Simulation summary

LDA run on wurtzite Al0.75Sc0.25N with substitutional Hf (8.33% of cations) and substitutional C (8.33% of anions), stress-free, one quasi-random Al32Sc12Hf4C4N44 cell, single domain (remark: the same calculation in r2SCAN+rVV10 missed its lab check) finished: d33 = 26.6 pm/V, d31 = -9.5 pm/V, d15 = -2.3 pm/V, d33,f of a substrate-clamped film along the c axis = 13.92 pm/V
transition-state theory on r²SCAN+rVV10 (no better than guessing on published processes) run on uncovered Ru(0001) compared with a SiOCH surrogate, methylated amorphous SiO2 carrying 2.8 Si-bound CH3 and 1.4 OH per nm², initial uptake of bis(cyclopentadienyl)ruthenium after the inhibitor 3-hexyne (100 Pa; a layer with a one-molecule gap in each cell wherever it stays), precursor at 10 Pa (remark: this method missed its lab check on sticking probabilities; first steps on ideal surfaces, not a film's selectivity; one patch of a glass that a learned potential made; the slab may have a lower form; this approach missed its lab check on selectivity; uptake on Ru(0001) is rough; uptake on SiOCH may be too low) finished: log10 of the uptake rate ratio of Ru(0001) to SiOCH at 150 °C = 14.1, log10 of the uptake rate ratio of Ru(0001) to SiOCH at 250 °C = 10.5, log10 of the uptake rate ratio of Ru(0001) to SiOCH at 350 °C = 8.1
r²SCAN+rVV10 run on ZnEt2 adsorbed on bare rutile SnO2(110), coverage 0.78 per nm², intact (remark: not checked against measurements; the gap nearly closes, so it's sensitive to the cell and method; depends on the slab's thickness; at best metastable, as a reacted form is lower in r2SCAN+rVV10) finished: adsorbate binding energy E_b (more negative = stronger binding) = -1.42 eV
PBEsol run on hydroxylated α-Al2O3(0001), with 15.3 bridging OH per nm², band of the Mo-F stretch of F bonded to Mo (mixed with the bend of OH bonded to two Al; the higher in wavenumber of 2 such; one mode per cell) at the reacting site after the step O-H* + MoF6 → O-MoF5* + HF, 1.4 nm² cell (remark: not checked against measurements; the product may have lower forms; rough, from few k-points) finished: sum of the two in-plane components of the infrared intensity per cell = 41 km/mol
r²SCAN on HSE06 geometries run on β-trisilicon tetranitride, antimony substitutional on silicon, charge 0, spin 1/2, about Cs symmetry, nucleus: Sb with 4 N at 1.99 to 2.03 Å, part of the defect and with the most spin (remark: this charge is never the stable one; the isotropic part lacks core polarization; in a test radical the isotropic part was over 25% off the all-electron value) finished: ¹²¹Sb isotropic hyperfine parameter a = 10192 MHz, anisotropic ¹²¹Sb hyperfine constant b (A∥ = a + 2b) = 128 MHz
LAK + Boltzmann transport run on clean, atomically flat fcc Rh(310), primitive surface cell (remark: the same calculation in r2SCAN missed its lab check) finished: 1 - p (0 for a specular surface) = 0.843, (ρ_film − ρ_0)·t/2 for a thick film with two identical surfaces, averaged over current directions = 5.39 μΩ cm nm, (ρ − ρ_bulk)·d per surface of a thick film, current parallel to [001] = 5.44 μΩ cm nm, (ρ − ρ_bulk)·d per surface of a thick film, current parallel to [1-30] = 5.33 μΩ cm nm, unrelaxed 1 − p, with p the Fuchs specularity parameter (0 for specular reflection) = 0.829, slope of film resistivity versus inverse thickness per surface, thick-film limit, if surface scattering were fully diffuse = 6.39 μΩ cm nm
HSE06 + one-dimensional multiphonon theory run on cubic diamond (carbon), single vacancy, net spin 1 μB at charge +1 and 0 μB at charge 0 (remark: the spin is unsure; may be a broken-symmetry spin state; other routes probably dominate; such values missed their lab check badly, and real capture can be far faster) finished: direct multiphonon hole capture cross-section at room temperature, charge state 0 = 1.1e-18 cm², direct multiphonon hole capture cross-section at 150 K, charge state 0 = 1.4e-18 cm², direct multiphonon hole capture cross-section at 450 K, charge state 0 = 1.3e-18 cm², hole trapping coefficient at room temperature via direct multiphonon emission, trap charge state 0 prior to capture = 1.7e-11 cm³/s, activation energy of the hole capture cross section near 300 K for charge state 0 = 0.00 eV
rev-vdW-DF2 run on dissociation of adsorbed SiFN(CH3)2 into SiN(CH3)2* and F* on Si-terminated TaSi2(10-12) (remark: this method missed its lab check) finished: energy barrier for the surface reaction from the adsorbed initial state = 0.96 eV
HSE06 run on chlorine substituting for oxygen in amorphous InGaZnO4 with a low density of 5.24 g/cm³, at an O site originally bonded to Ga at 1.84 Å, Ga at 1.84 Å, Zn at 2.04 Å (remark: a learned potential made the glass; not checked against measurements; one site in one model) finished: O-vacancy filling reaction energy vs. ½Cl2 (q_empty = 0, q_filled = +1, E_F at CBM, favorable below zero) = -1.43 eV, O-vacancy filling reaction energy vs. ½Cl2 (q_empty = +2, q_filled = +1, E_F at CBM, favorable below zero) = -2.39 eV
LAK on r²SCAN geometries run on amorphous mixed oxide of indium, gallium and zinc in the atomic proportions 5:1:6, Ga atom (bonded to 4 O; 3.89 Å from the defect) at an O vacancy holding one H (charge +1; as H on metal; the missing O was bonded to 2 In and 2 Zn; nearest metals Zn at 2.0 Å, In at 2.2 Å, Zn at 2.2 Å, In at 2.3 Å and Ga at 3.7 Å) (remark: such values missed their lab check; a learned potential made the glass) finished: ⁷¹Ga NMR quadrupolar coupling parameter C_Q = 18.8 MHz
RPBE run on aluminium nitride (P63mc), ordered alloy with As substituting for 1 of 8 N atoms, wurtzite structure, neutral Al8N7As cell of symmetry P3m1, in shear on (10-10) along [-12-10], other stresses relaxed finished: shear stress based on instantaneous area at a shear strain γ of 1.4% = 1.31 GPa, shear stress based on instantaneous area at a shear strain γ of 3.5% = 3.24 GPa, shear stress based on instantaneous area at a shear strain γ of 7% = 6.26 GPa, shear stress based on instantaneous area at a shear strain γ of 10.5% = 8.83 GPa, shear stress based on instantaneous area at a shear strain γ of 14% = 10.7 GPa, shear stress based on instantaneous area at a shear strain γ of 15.8% = 11.1 GPa
r²SCAN+rVV10 run on Si32P4O74 supercell representing PSG with Si/P = 8, reaction P=O + HF → P(F)-OH of one molecule with one P=O bond, at one 1.45 Å bond picked for a low product, with the attacked P bonded to 4 O, and the double bond's O to 1 P, at the transition state (remark: the glass is a bond-switching model) finished: imaginary-mode wavenumber with the rest of the host held rigid = 400 cm^-1, distance from the attacked P to the double bond's O = 1.54 Å, r(P_attacked–F_molecule) = 2.21 Å, F–H distance (F from the molecule, H the transferred atom) = 1.39 Å, distance from the double bond's O to the transferred H = 1.06 Å